DFT results

tetragonal SnCu₂SiAs₄ [I4̄, No. 82] by HSE06 → calculated bandgap 0.0 eV
cubic RuMnTaGe [F4̄3m, No. 216] by HSE06 → calculated bandgap 0.6 eV
monoclinic ReTlCl₆ [C2/c, No. 15] by HSE06 → calculated bandgap 0.4 eV
TlCaFeCl5 [C2/c] by HSE06 → calculated bandgap 3.7 eV